First-principles data

formula & space group & case & theory & result & experimental value \\
\hline
GeSnSe4 & - & sheet, on the lattice of ZrSnSe4 & DFT-PBE & ionization energy 5.98 eV & - \\
α-tin monoselenide & - & - & LDA (VWN) & CBM effective mass 0.14 m_e & - \\
HfZrTi2Mo2N6 & Pm & -1% (001) biaxial strain & DFT-PBE & electronic density of states near the Fermi level (within about 0.4 eV) 0.356 states/eV per atom; energy relative to the unstrained structure 3.020 meV/atom; average in-plane stress (σ_xx + σ_yy)/2 (tensile > 0) -4.405 GPa & - \\
Ti2GeO6 & C2 & - & MACE-MPA-0 (machine-learned potential) & atomic volume 18.2 Å^3/atom & - \\
HfTiN2 & C2/m & ε_biax = +2.4% in the (001) plane, all other strains zero & DFT-PBE & electronic density of states near the Fermi level (within about 0.2 eV) 0.449 states/eV per atom; energy relative to the unstrained structure 22.60 meV/atom; average in-plane stress (σ_xx + σ_yy)/2 (tensile > 0) 13.33 GPa & - \\
Li5NiOF5 & P4/mmm & - & PBE+U & E_form -2.84 eV atom⁻¹ & - \\
h-boron nitride & P63/mmc & uniaxially strained by -2.4% along [11-20] & rev-vdW-DF2 & a-axis lattice constant 2.506 Å; unit cell dimension c 6.536 Å; mass per unit volume 2.355 g/cm^3; average nearest-neighbor distance ⟨d_NN⟩ 1.430 Å; shortest B–neighbor distance in the first coordination shell 1.430 Å; distance from boron to the furthest atom in its first coordination sphere 1.448 Å & unstrained BN (hexagonal (B12), P63/mmc): a = 2.51, c = 6.7 Å; unstrained BN (hexagonal, P63/mmc): density = 2.27 g/cm³ (theoretical density) \\
Hf2N2S & P63/mmc & - & DFT-PBEsol & C13 106.2 GPa; C33 277.5 GPa; C44 84.95 GPa; VRH Poisson's ratio 0.310; aggregate compressional wave velocity V_P 5.349 km s⁻¹; shear sound speed (polycrystalline) 2.809 km s⁻¹ & - \\
BaPbTi2O6 & Pmm2 & - & DFT-PBE & lowest Γ-point phonon frequency excluding acoustic modes (imaginary reported as negative) 68.44 cm⁻¹; average electronic part of the relative permittivity 5.801; mean long-wavelength refractive index 2.409 & - \\
SMoO6 & P4/mbm & - & DFT-PBEsol & electronic density of states near the Fermi level (within about 0.4 eV) 0.223 states/eV per atom & - \\
GaAlCO & P63mc & - & DFT-PBEsol & atomic volume 10.6 Å^3/atom & - \\
KScZr2O6 & Amm2 & - & DFT-r2SCAN & CBM effective mass 1.56 m_e & - \\